DFT results

Within r²SCAN+rVV10, a regular Si-O bond near the SiO₂/Si(001) interface (0.7 Å into the amorphous SiO2 from interface 1, total charge 0, reaction: among the atoms of Si-O + HF, a step that breaks F-H and forms Si-F and O-H) (remark: one path at one site in one model; a more direct path may be much lower; not checked against measurements) is found to have a TS energy referenced to the separated reactants, neutral site and gas-phase HF of 0.73 eV.
Within HISS, a regular Hf-O bond near the o-Hf₀.₅Zr₀.₅O₂(100)/a-SiO₂ interface (0.2 Å into the orthorhombic Hf0.5Zr0.5O2 from interface 1, total charge 0, reaction: among the atoms of Hf-O + HF, a step that breaks Zr-O, Hf-O, Hf-O, Hf-O, Si-O and F-H and forms Zr-O, Hf-O, Hf-O, Si-F and O-H) (remark: one path at one site in one model; a more direct path may be much lower; an end point may not be fully relaxed; not checked against measurements) is found to have a TS energy referenced to the separated reactants, neutral site and gas-phase HF of 1.28 eV.
a regular silicon–oxygen bond near the interface of SiO₂ on the polar faces of 4H-SiC (1.7 Å into the amorphous SiO2 from interface 1, the Si face, (0001), of 4H-SiC against SiO2, total charge 0, reaction: among the atoms of Si-O + HF, a step that breaks F-H and forms Si-F and O-H) was studied in r²SCAN (remark: one path at one site in one model; a more direct path may be much lower; not checked against measurements), where its TS energy referenced to the separated reactants, neutral site and gas-phase HF equals 1.38 eV.